crystal; symmetry; method; result
CaCm₂S₄; I4̄2d, No. 122; DFT-r2SCAN; "Cm 6d orbital occupancy per atom 1.9; Cm 5f orbital occupancy per atom 7.1; centroid of the occupied Cm 5f PDOS (VBM set to zero) -2.52 eV; 3p orbital population per S atom (occupied states) 4.8; S 3p-band center vs. VBM (occupied states) -2.20 eV"
AcTeF; P63/mmc; r2SCAN+rVV10; "5p orbital population per Te atom (occupied states) 4.4; Te 5p-band center vs. VBM (occupied states) -1.41 eV; 2p orbital population per F atom (occupied states) 5.4; F 2p-band center vs. VBM (occupied states) -5.49 eV"
strontium rhodium copper arsenide (Sr₂Rh₃CuAs₄); P4̄m2, No. 115; DFT-r2SCAN; "4p orbital population per As atom (occupied states) 3.8; DOS-weighted average of E − E_F over occupied As 4p states -3.80 eV"
vanadium gallium silicide (V₁₂Ga₃Si); Pmmm, No. 47; DFT-r2SCAN; "3p orbital population per Si atom (occupied states) 3.2; DOS-weighted average of E − E_F over occupied Si 3p states -3.61 eV"